Calculated properties

[r²SCAN] Ca₄CdSn₂ (space group R3̄m), at 2 GPa: lattice constant a = 5.294 Å, c-axis length = 25.84 Å, crystallographic density D_x = 4.052 g/cm^3, mean nearest-neighbor separation = 3.210 Å, minimum distance from Sn to its nearest neighbors = 3.186 Å, longest center-to-vertex distance in the Sn coordination polyhedron = 3.290 Å
[GGA-PBEsol] AlCo₃Ti₂ (space group P4/mmm), biaxially strained by -2.25% in the (001) plane: lattice constant a = 2.840 Å, c-axis length = 8.976 Å, crystallographic density D_x = 6.868 g/cm^3, mean nearest-neighbor separation = 2.497 Å, minimum distance from Al to its nearest neighbors = 2.490 Å, longest center-to-vertex distance in the Al coordination polyhedron = 2.490 Å
[r²SCAN] KPdF6 (space group R-3m): lattice constant a = 7.415 Å, c-axis length = 7.191 Å, crystallographic density D_x = 3.776 g/cm^3, mean nearest-neighbor separation = 1.994 Å, minimum distance from K to its nearest neighbors = 2.764 Å, longest center-to-vertex distance in the K coordination polyhedron = 2.907 Å
[r2SCAN+rVV10] AlBiGaN (space group Pmn2₁): lattice constant a = 3.196 Å, length of lattice vector b = 9.443 Å, c-axis length = 5.261 Å, crystallographic density D_x = 6.687 g/cm^3, mean nearest-neighbor separation = 2.129 Å